## Cd2MnO4 in Pbam
r2SCAN+rVV10 results
maximum local magnetic moment: 2.56 Bohr magnetons
Js: 0.00 T
lowest energy among non-FM spin configurations, referenced to FM: -2 meV per magnetic atom

## tetragonal Pb7Al16SbTe32 in I422
HSEsol results
remark: the magnetic order is undecided
maximum local magnetic moment: 0.42 Bohr magnetons
Js: 0.01 T

## cubic Cu2CoO4 in Fd-3m
r2SCAN+U results
maximum local magnetic moment: 2.29 Bohr magnetons
Js: 0.16 T
absolute spin polarisation at the Fermi level: 13 %
lowest energy among non-FM spin configurations, referenced to FM: -108 meV per magnetic atom

## triclinic Rb24Pb7BiF48 in P1
r2SCAN results
remark: the magnetic order is undecided
maximum local magnetic moment: 0.16 Bohr magnetons
Js: 0.01 T
lowest energy among non-FM spin configurations, referenced to FM: 0.0 meV per magnetic atom